DFT results

Crystal & Symmetry & System & Theory & ε$_{∞}$ (AMSET input) \\
\hline
Ag$_{2}$GaAlO$_{4}$ (silver gallium aluminum oxide) & P$\bar{3}$m1 & temperature: 300, bands: hse06, carriers: holes, doping: 19 & perturbation theory (r2SCAN) & 5.4 \\
Cd$_{2}$Sn$_{2}$AsP$_{3}$ & C2 & - & perturbation theory (r2SCAN) & 11.5 \\
Sr$_{8}$P$_{5}$I & I$\bar{4}$ & - & perturbation theory (r2SCAN) & 7.0 \\
diaspore-type scandium oxyhydroxide & - & - & perturbation theory (r2SCAN) & 3.7 \\
chalcopyrite LiGaTe2 & I-42d & - & perturbation theory (r2SCAN) & 6.7 \\
ordered GaTe$_{0.25}$Se$_{0.75}$ & P6$_{3}$mc & - & perturbation theory (r2SCAN) & 7.4 \\
BaTa$_{8}$O$_{14}$ (barium tantalum oxide) & Pbam & - & perturbation theory (r2SCAN) & 8.7 \\
BaSe$_{2}$S & P2$_{1}$ & temperature: 300, bands: hse06, carriers: holes, doping: 19 & perturbation theory (r2SCAN) & 6.5 \\
Ba$_{3}$(CO$_{3}$)Cl$_{4}$ & Pnma & - & perturbation theory (r2SCAN) & 3.0 \\
lithium antimonide (Li$_{3}$Sb) & P6$_{3}$/mmc & - & perturbation theory (r2SCAN) & 7.2 \\
stannite-type copper magnesium tin sulfide & - & - & perturbation theory (r2SCAN) & 7.7 \\
HfSnS$_{3}$ (hafnium tin sulfide) & Pnma & - & perturbation theory (r2SCAN) & 7.9 \\
BaU2O7 & I41/amd & - & perturbation theory (r2SCAN) & 4.3 \\
CsTeSe3 & P21/c & - & perturbation theory (r2SCAN) & 8.4 \\
wurtzite-stannite Cu$_{2}$HgSiS$_{4}$ & - & - & perturbation theory (r2SCAN) & 8.0 \\
BaSr3Bi2O & I4mm & temperature: 600, bands: hse06, carriers: electrons, doping: 19 & perturbation theory (r2SCAN) & 8.2 \\
Au$_{4}$SiO$_{4}$ & P4$_{2}$/n & - & perturbation theory (r2SCAN) & 6.8 \\
MgGa2Te4 & I-4 & - & perturbation theory (r2SCAN) & 7.7 \\
zinc-blende ZnS & F-43m & temperature: 600, bands: hse06, carriers: electrons, doping: 19 & perturbation theory (r2SCAN) & 5.4 \\
MgHgCd$_{2}$Te$_{4}$ (magnesium mercury cadmium telluride) & I$\bar{4}$2m & - & perturbation theory (r2SCAN) & 7.5 \\
CuBe2GaTe4 & I-42m & - & perturbation theory (r2SCAN) & 8.7 \\
ZnBe$_{2}$Te$_{3}$ (zinc beryllium telluride) & Cc & - & perturbation theory (r2SCAN) & 7.2 \\
Na3Cd2Cl7 & Cmc21 & - & perturbation theory (r2SCAN) & 2.9 \\
Mg$_{2}$SnGeN$_{4}$ & Pc & temperature: 900, bands: hse06, carriers: electrons, doping: 19 & perturbation theory (r2SCAN) & 5.1 \\